Simulation summary

4H-SiC (space group P6_3mc), C–Cl defect pair (C_Si–Cl_C), 4H polytype, charge +2, spin 1/2, on the hexagonal site of Si and the quasi-cubic site of C, about Cs symmetry, nucleus: Si with 4 C at 1.87 to 1.91 Å, 2.61 Å from the atom with the most spin, mean of 2 alike
functional: HSE06
net spin on the atom (in its Voronoi cell): 0.037 electrons
net s spin on the atom (in its PAW sphere): 0.006 electrons
net p spin on the atom (in its PAW sphere): 0.007 electrons
net d spin on the atom (in its PAW sphere): 0.008 electrons

m-ZrO2, La–vacancy defect pair (La_Zr–V_O), charge -2, spin 1/2, on the O site with 3 Zr at a mean 2.09 Å, about C1 symmetry, nucleus: Zr with 6 O at 2.05 to 2.35 Å, 3.31 Å from the atom with the most spin
functional: PBEsol on HSE06 geometries
net spin on the atom (in its Voronoi cell): 0.024 electrons

HfO2 (space group Pca2_1), C–C defect pair (C_O–C_O), charge -1, spin 1/2, on the O site with 4 Hf at a mean 2.18 Å and the O site with 4 Hf at a mean 2.18 Å, about C1 symmetry, nucleus: Hf with 6 O at 2.03 to 2.86 Å and 2 C at 2.16 to 2.19 Å, 2.19 Å from the atom with the most spin
functional: HSE06
remark: the electron may be partly the host's own
net spin on the atom (in its Voronoi cell): 0.006 electrons
net d spin on the atom (in its PAW sphere): 0.003 electrons

Si, substitutional Bi impurity, charge 0, spin 1/2, about Td symmetry, nucleus: Si with 4 Si at 2.35 to 2.36 Å, 5.78 Å from the atom with the most spin, mean of 12 alike
functional: HSE06
remark: the cell is far too small for this state
net spin on the atom (in its Voronoi cell): 0.004 electrons
net s spin on the atom (in its PAW sphere): 0.002 electrons